m-zirconia, titanium-carbon pair (Ti_Zr–C_O), lowest-energy configuration for each charge state | r2SCAN meta-GGA (remark: not checked against measurements) | lowest principal value of the elastic dipole (positive if it expands the crystal) (charge +2, Fermi level at the valence band top) -7.5 eV | middle principal value of the elastic dipole (positive if it expands the crystal) (charge +2, Fermi level at the valence band top) -6.4 eV | highest principal value of the elastic dipole (positive if it expands the crystal) (charge +2, Fermi level at the valence band top) 1.8 eV